Zn4PS2I [I-42m] / DFT-HSE06 / computed least direct gap 2.34 eV / computed band gap with spin-orbit coupling 2.23 eV
FeAlN2 [P3m1] / DFT-HSE06 / computed least direct gap 2.87 eV
Be2ZnP6 [P-1] / DFT-HSE06 / computed least direct gap 1.67 eV
MgZnSeS [P3m1] / DFT-HSE06 / computed least direct gap 3.09 eV / computed band gap with spin-orbit coupling 2.96 eV
Cu2SiSe3 [Cc] / DFT-HSE06 / computed least direct gap 1.57 eV / computed band gap with spin-orbit coupling 1.52 eV
Y7ScO12 [C2/c] / DFT-HSE06 / computed least direct gap 5.57 eV
B3As2P [Imm2] / HSE06+D3 / computed least direct gap 2.50 eV / computed band gap with spin-orbit coupling 1.72 eV / density 4.72 g/cm³ / energy above competing phases 6 meV/atom
Sr2Ca3V3O13 [P-1] / DFT-HSE06 / computed least direct gap 3.96 eV / computed band gap with spin-orbit coupling 3.96 eV
Sm2Zr2O5SeS [P4/nmm] / DFT-HSE06 (remark: 4f levels left out) / computed least direct gap 2.66 eV / computed band gap with spin-orbit coupling 2.49 eV
Mg4Mo2O9 [C2/c] / r2SCAN+U / computed least direct gap 1.41 eV
Pb2Sn5O14 [P42/mnm] / DFT-HSE06 / computed least direct gap 1.76 eV / computed band gap with spin-orbit coupling 1.79 eV
Zn2NiO4 [C2/m] / DFT-HSE06 / computed least direct gap 1.69 eV